First-principles data

alpha-Al2O3 (space group R-3c, #167), complex of an interstitial H atom and C replacing O, μ_tot(q = +2) = 1 μB, μ_tot(q = +1) = 0 μB, q = +2 in a metastable atomic configuration by HISS (remark: one charge is never the lowest (negative U); such values missed their lab check) -> emission FWHM at 0 K for electron capture in charge state +2 0.92 eV
monoclinic HfO2, complex of an O vacancy and S replacing O, 3-fold Hf-coordinated O site (mean distance 2.08 Å) and 3-fold Hf-coordinated O site (mean distance 2.08 Å), total magnetic moment 0 μB for q = +2 and 1 μB for q = +1, metastable configuration for q = +1 by DD-r2SCAN (remark: it has rearranged away from the named sites; the host also self-traps holes; such values missed their lab check) -> emission bandwidth at 0 K for hole capture by a center of charge +1 0.50 eV
Si, complex of a substitutional Pt impurity and a substitutional Bi impurity, μ_tot(q = 0) = 1 μB, μ_tot(q = -1) = 0 μB, q = -1 in a metastable atomic configuration by HISS (remark: the spin is unsure; such values missed their lab check) -> emission FWHM at 0 K for electron capture in charge state 0 0.09 eV, emission bandwidth at 0 K for hole capture by a center of charge -1 0.11 eV
m-ZrO2, Pt replacing Zr, net spin moment: 0 μB for charge 0, 1 μB for charge -1 by DD-r2SCAN (remark: one charge is never the lowest (negative U); such values missed their lab check) -> emission FWHM at 0 K for electron capture in charge state 0 0.62 eV
diamond (C), substitutional Cd impurity, net spin moment: 3 μB for charge +1, 2 μB for charge 0 by HISS (remark: such values missed their lab check) -> emission FWHM at 0 K for electron capture in charge state +1 0.21 eV, emission bandwidth at 0 K for hole capture by a center of charge 0 0.21 eV
4H-SiC, complex of a C vacancy and N replacing C, hk configuration on the C sublattice, M = 0 μB (q = +1) and 1 μB (q = 0), metastable geometry in the 0 charge state by HISS (remark: such values missed their lab check) -> emission FWHM at 0 K for electron capture in charge state +1 0.34 eV, emission bandwidth at 0 K for hole capture by a center of charge 0 0.40 eV
Hf1 O4 Zr1 (space group Pc, #7), complex of an O vacancy and Si replacing Hf, O site, CN = 2 Hf + 1 Zr, ⟨d⟩ = 2.11 Å, M = 0 μB (q = 0) and 1 μB (q = -1), metastable geometry for q = 0 by HSE06 hybrid DFT (remark: one vibration describes it poorly; the host also self-traps holes; such values missed their lab check) -> emission bandwidth at 0 K for hole capture by a center of charge -1 0.41 eV
Al1 N1, Al on the N site, μ_tot(q = +3) = 1 μB, μ_tot(q = +2) = 0 μB, q = +2 in a metastable atomic configuration by HISS (remark: one charge is never the lowest (negative U); such values missed their lab check) -> emission FWHM at 0 K for electron capture in charge state +3 0.54 eV, emission bandwidth at 0 K for hole capture by a center of charge +2 0.54 eV